{"compound": "SiC", "space_group": "P63mc", "system": "4H polytype, in shear on (10-10) along [-12-10], other stresses relaxed", "method": "r2SCAN meta-GGA", "smallest silicon–carbon separation at maximum stress between atoms that were neighbours at zero strain [Å]": 1.82, "d_max(Si–C) at peak stress over pairs that are neighbors at zero strain [Å]": 1.99}